Ba4AlIn3Sn4H4 [P3m1] by MACE-MPA-0 (machine-learned potential) => V/N 26.0 A^3/atom
HfZrTiPd2Ni2As4 [Pm] by PET-OMat-S (machine-learned potential) => V/N 16.8 A^3/atom